First-principles data

Compound & Space group & System & Functional & Remark & Substitution energy E$_{sub}$ [eV] \\
\hline
In5Al3As2Sb6 & Pm & Te substituting for Sb (site 1 of 6), 1 in 12 & r2SCAN meta-GGA & doubtful & 0.16 \\
β′-molybdenum trioxide & - & gold on the molybdenum site ($\mathrm{Au_{Mo}}$) (6-fold site), 1 of 8 replaced & r2SCAN meta-GGA & - & 11.70 \\
L21 NbRu$_2$Al & - & molybdenum on the niobium site ($\mathrm{Mo_{Nb}}$), 1 of 8 replaced & HSE06 hybrid DFT & doubtful: it includes the strain energy of another functional's geometry & 1.95 \\
vanadium monoselenide & Cmcm, No. 63 & cobalt on the vanadium site ($\mathrm{Co_{V}}$), 1 of 16 replaced & MACE-MPA-0 (machine-learned potential) & doubtful & -0.22 \\
Sr$_2$Zn$_4$In$_3$Ge & C222, No. 21 & gold on the zinc site ($\mathrm{Au_{Zn}}$) (site 2 of 3), 1 of 12 replaced & r2SCAN meta-GGA & - & -0.48 \\
Ti$_4$MoC$_4$N & R$\bar{3}$m, No. 166 & tungsten on the molybdenum site ($\mathrm{W_{Mo}}$), 1 of 4 replaced & GGA-PBEsol & - & -0.03 \\
Pd3S4 & Fd-3m & Se substituting for S, 1 in 32 & PET-MAD-S 1.6 (machine-learned potential) & - & 0.11 \\
strontium orthogermanate & P2$_1$/c, No. 14 & indium on the strontium site ($\mathrm{In_{Sr}}$) (8-fold site), 1 of 8 replaced & GGA-PBEsol & doubtful & 5.25 \\
h-TiAl$_2$ & - & lead on the aluminum site ($\mathrm{Pb_{Al}}$) (site 3 of 3), 1 of 24 replaced & r2SCAN meta-GGA & - & 1.59 \\
Cs4Fe2O5 & C2/c & Ge substituting for Fe, 1 in 8 & GGA-PBEsol & not the ground state & -1.73 \\
Ba$_3$ZrRu$_2$O$_9$ & P6$_3$/mmc, No. 194 & sulfur on the oxygen site ($\mathrm{S_{O}}$) (next to 2 Ru), 1 of 18 replaced & r²SCAN+D3(BJ)-ATM & - & 2.52 \\
Ti$_2$AlN MAX phase & - & magnesium on the aluminum site ($\mathrm{Mg_{Al}}$), 1 of 8 replaced & MACE-MPA-0 (machine-learned potential) & - & 1.18 \\